First-principles data

Sc adatom on ScAl(111) (CsCl prototype, Sc-terminated), unreconstructed surface, lowest-energy termination / RPBE (remark: not checked against measurements; this ideal face wouldn't be stable in equilibrium) / E_f^eff at 300 °C (relative to stoichiometric bulk) 0.77 eV